WC predicts that substitutional Pb on the Sb site (3-fold site) in a sheet of Sc2Sb2Se3Te3 (dopant: Pb, 12.5%) (remark: doubtful) has a work function φ of 5.02 eV.

PBEsol gives substitutional Zn on the Ge site in CaPtGeSi2 [I4mm, No. 107] (1/9 substitution) a ΔE_sub of 0.42 eV.

SG4 gives a neutral Nb vacancy (next to 2 Cu, 10 Nb and 2 Ni) in Nb6NiCu [I4/mmm] (32-atom cell) a DOS near EF (about ±0.4 eV) of 0.997 states/eV per atom.

vdW-DF-C09 predicts that an ultrathin sheet of NbW3S7Se [Cm, No. 8] (2L) has a DOS near EF (about ±0.2 eV) of 0.298 states/eV per atom.